With r²SCAN+rVV10, we obtain for Cu3Au-type VIr3(110) on a cubic AlSb(110) substrate (remark: this method failed a lab check: work of separation) a work of separation (WoS) of 3.27 J/m^2.
With HSE06 + SOC, we obtain for the interface of Cd0.5Mg0.5Se0.75Te0.25 with ZnTe on Hg0.5Mg0.5Se(001) a conduction-band edge of ZnTe above that of Cd0.5Mg0.5Se0.75Te0.25 of 0.826 eV, a valence-band edge of Cd0.5Mg0.5Se0.75Te0.25 above that of ZnTe of -0.808 eV, a calculated bandgap of Cd0.5Mg0.5Se0.75Te0.25 of 1.979 eV and a calculated bandgap of ZnTe of 1.997 eV.
With r2SCAN meta-GGA, we obtain for the Be3Os/a-ZrO2 interface (remark: a learned potential made the glass) a work function of the separated electrode of 3.985 eV and an unrelaxed W_sep of 3.833 J/m^2.
Calculations on the VAu2–InAlAs2(001) interface with r²SCAN with HSE06 band edges (remark: this method failed its lab check) yield an n-type Schottky barrier of 0.71 eV and a p-type Schottky barrier of 0.65 eV.
Calculations on an a-SiO2/largely crystalline HfO2 stack with a dipole layer of NdO_x, 3.6×10¹⁴ cations cm⁻² with r²SCAN with HSE06's opening (remark: a learned potential made the glass; this method failed its lab check; 4f levels left out) yield a calculated electronic band gap of the slab model of 4.967 eV.
With dielectric-dependent PBE0, we obtain for a-Ga0.6Si0.4O1.24N0.31/4H-SiC (remark: a learned potential made the glass) a calculated forbidden gap width of the dielectric of 5.137 eV.
With r²SCAN+rVV10, we obtain for rhombohedral RbLaS2(10-14) on a trigonal PtS2(0001) substrate a work of separation (WoS) of 0.38 J/m^2, a closest atomic contact across the interface of 3.28 Å and a dipole-induced potential shift at the interface of -0.75 eV.
Calculations on the RuAl–SiGe(110) interface with r2SCAN meta-GGA yield an interfacial energy σ of 0.37 J/m^2.
With r²SCAN+rVV10, we obtain for cubic GaAs(110) on a ferroelectric orthorhombic HfO2(110) substrate a work of separation (WoS) of 0.85 J/m^2, a closest atomic contact across the interface of 1.85 Å and a dipole-induced potential shift at the interface of 1.90 eV.
With r2SCAN meta-GGA, we obtain for crystalline VN on amorphous ZrO2 with 4.5 O/nm² between them (remark: a learned potential made the glass; this method failed its lab check) a metal gate effective work function of 4.987 eV.
Calculations on orthorhombic Si2CN4(100) on a trigonal SiO2(01-11) substrate with r²SCAN+rVV10 yield a work of separation (WoS) of 2.50 J/m^2, a closest atomic contact across the interface of 1.61 Å and a dipole-induced potential shift at the interface of 0.47 eV.
With r²SCAN+rVV10 with HSE06 band edges, we obtain for the rhombohedral RbTbSe2(10-11)/cubic Si(100) interface (remark: 4f levels left out) a valence-band edge of RbTbSe2 above that of Si of -1.09 eV and a conduction-band edge of RbTbSe2 above that of Si of 0.33 eV.